HSE gives YAlGaN3 (Cc, monoclinic) (remark: doubtful: it includes the strain energy of another functional's geometry) an energy of mixing from YAl2N3 and YGa2N3 in the Cmc21 structure of 0.756 meV/atom.